First-principles data

NbTe<sub>2</sub>IBr (P-1)
functional: HSE06+D3(BJ)
formation energy per atom: -0.71 eV per atom

HfCuSn (F-43m)
functional: optB88-vdW
formation energy per atom: -0.17 eV per atom

ScGe<sub>2</sub>TaO<sub>6</sub> (Amm2)
functional: DFT-PBEsol
formation energy per atom: -2.35 eV per atom

Ba<sub>2</sub>Sb<sub>2</sub>O<sub>7</sub> (Imma)
functional: DFT-PBEsol
formation energy per atom: -2.11 eV per atom

ZrMo<sub>3</sub>B<sub>4</sub> (Pmm2)
functional: GAM
remark: doubtful: it includes the strain energy of another functional's geometry
formation energy per atom: -0.78 eV per atom

ordered PdAl<sub>0.5</sub>Ga<sub>0.5</sub>Te<sub>4</sub> (P-1)
functional: DFT-PBEsol
formation energy per atom: -0.29 eV per atom

Cd2Zn2S3Se (Cmm2)
functional: BEEF-vdW
formation energy per atom: -0.73 eV per atom

In<sub>2</sub>Te (P-3m1)
functional: DFT-PBEsol
formation energy per atom: -0.18 eV per atom
experiment: In2Te (phase not stated): formation enthalpy = -19 kcal/mol, or -0.275 eV/atom (298 K)

MoPt<sub>3</sub>Al<sub>2</sub> (P4/mmm)
functional: PET-OMat-S (machine-learned potential)
formation energy per atom: -0.71 eV per atom

ZrPtCu2 (P4/mmm)
functional: SCAN
formation energy per atom: -0.42 eV per atom

CaMgSbH (P4/nmm)
functional: hybrid DFT (HSE06)
formation energy per atom: -0.71 eV per atom

Ru<sub>2</sub>Co (P6<sub>3</sub>/mmc)
functional: SevenNet-l3i5 (machine-learned potential)
formation energy per atom: 0.18 eV per atom